1. tetragonal Mg2TiRh4In in P4/mmm, No. 123, Sn(In), 1 in every 4 substituted: r2SCAN+D3(BJ) substitution energy -0.43 eV
2. LiNbO3-type ZnTiO3 in R3c, Rh substituting for Zn, 1 in 8: PBEsol substitution energy 2.90 eV
3. chalcopyrite CdSiAs2, W(Cd), 1 in every 8 substituted: SG4 substitution energy 3.38 eV
4. Au5Ag5Sn2 in C2/m, Cd substituting for Au (next to 7 Ag, 3 Au and 2 Sn), 1 in 15: LDA (remark: doubtful: it includes the strain energy of another functional's geometry) substitution energy -0.08 eV
5. HgCN2 in P21/c, Ge substituting for N (3-fold site), 1 in 16: rMS-RPBEl (remark: doubtful: it includes the strain energy of another functional's geometry) substitution energy 0.14 eV
6. monoclinic SnGe3S2Te2 in Pm, No. 6, P(S) (5-fold site), 1 in every 8 substituted: LDA (remark: doubtful: it includes the strain energy of another functional's geometry) substitution energy 1.00 eV
7. tetragonal La4YSe5 in I4/mmm, No. 139, Cl(Se) (next to 6 La), 1 in every 25 substituted: LDA (remark: doubtful: it includes the strain energy of another functional's geometry) substitution energy 0.38 eV
8. Ba5SrMg4 in P4/mmm, Li substituting for Mg (site 1 of 2), 1 in 16: r2SCAN+SOC (remark: doubtful: it includes the strain energy of another functional's geometry) substitution energy 0.13 eV
9. rhombohedral InGaP2 in R-3m, No. 166, Hg(In), 1 in every 8 substituted: LDA (remark: doubtful: it includes the strain energy of another functional's geometry) substitution energy 0.51 eV
10. Cu2HgSnS4 in I-42m, Au substituting for Hg, 1 in 4: PET-OMAD-S (machine-learned potential) substitution energy 0.58 eV
11. tetragonal BeCdGe2P4 in I-4, No. 82, Hg(Cd), 1 in every 5 substituted: PBEsol substitution energy 0.33 eV
12. orthorhombic CuAlSeTe in I212121, No. 24, S(Se), 1 in every 8 substituted: HSE06 (remark: doubtful: it includes the strain energy of another functional's geometry) substitution energy -0.13 eV
13. orthorhombic Mg2YAg in Cmcm, No. 63, Ti(Y), 1 in every 8 substituted: HSE06 substitution energy 1.48 eV
14. monoclinic SnGe8C in Cm, No. 8, In(Ge) (site 4 of 8), 1 in every 24 substituted: PET-OMAD-S (machine-learned potential) substitution energy 0.65 eV
15. orthorhombic ScNiZn4 in Pmma, No. 51, Ta(Sc), 1 in every 4 substituted: MACE-MPA-0 (machine-learned potential) substitution energy 1.71 eV
16. rhombohedral KNa2Cu3P2 in R-3m, No. 166, Zn(Cu), 1 in every 12 substituted: vdW-DF-cx (remark: doubtful: it includes the strain energy of another functional's geometry) substitution energy 0.40 eV
17. orthorhombic Cs2AuBi in Cmcm, No. 63, Te(Bi), 1 in every 8 substituted: LDA (remark: doubtful: it includes the strain energy of another functional's geometry) substitution energy -0.41 eV
18. hexagonal MnWN2 in P63/mmc, No. 194, Cr(W), 1 in every 8 substituted: MACE-MPA-0 (machine-learned potential) substitution energy 0.30 eV
19. monoclinic NpNi2 in C2/m, No. 12, Zr(Np), 1 in every 12 substituted: PET-OMat-S (machine-learned potential) (remark: doubtful) substitution energy -0.67 eV
20. cubic PtPdAuBi in F-43m, No. 216, Pb(Bi), 1 in every 8 substituted: MS-B86bl (remark: doubtful: it includes the strain energy of another functional's geometry) substitution energy 0.09 eV
21. cubic La2Sn2O7 in Fd-3m, No. 227, As(O) (next to 4 La), 1 in every 28 substituted: PBEsol substitution energy 11.04 eV
22. tetragonal AgInGeS4 in I-4, No. 82, P(S), 1 in every 20 substituted: r2SCAN+D3(BJ)-ATM (remark: doubtful: it includes the strain energy of another functional's geometry) substitution energy 1.94 eV
23. orthorhombic Mo5CrC6 in Imm2, No. 44, P(C) (next to 1 Cr and 5 Mo), 1 in every 12 substituted: PBEsol substitution energy 0.53 eV
24. benitoite-type BaSi4O9, Br(O) (2-fold site), 1 in every 18 substituted: HSE06 (remark: doubtful: two programs disagree under PBEsol) substitution energy 7.40 eV
25. hexagonal W4MoC5 in P-6m2, No. 187, Ti(W) (site 1 of 2), 1 in every 16 substituted: r2SCAN substitution energy 0.09 eV
26. cubic SnF3 in Fm-3m, No. 225, Pb(Sn) (site 2 of 2), 1 in every 8 substituted: optB88-vdW substitution energy -0.28 eV
27. tetragonal Sc2Sn3Bi in I41/amd, No. 141, Sb(Sn) (next to 2 Bi, 6 Sc and 4 Sn), 1 in every 12 substituted: OFR2 (remark: doubtful: it includes the strain energy of another functional's geometry) substitution energy -0.19 eV
28. Sr3Ti2RuO9 in Cmmm, V substituting for Ti, 1 in 4: r2SCAN+D3(BJ)-ATM (remark: doubtful: it includes the strain energy of another functional's geometry) substitution energy 1.96 eV
29. orthorhombic SrRh2B2 in Fddd, No. 70, C(B), 1 in every 12 substituted: r2SCAN+D3(BJ)-ATM substitution energy 1.41 eV
30. SrCaSn2Te4 in P2/m, Bi substituting for Sn (site 1 of 2), 1 in 8: HSE06 (remark: doubtful: it includes the strain energy of another functional's geometry) substitution energy 1.32 eV
31. tetragonal Mg2Rh5GaB2 in P4/mbm, No. 127, Cl(B), 1 in every 8 substituted: PBEsol substitution energy 4.02 eV
32. chalcopyrite CuInTe2, Zr(In), 1 in every 10 substituted: r2SCAN+D3(BJ)-ATM substitution energy -0.01 eV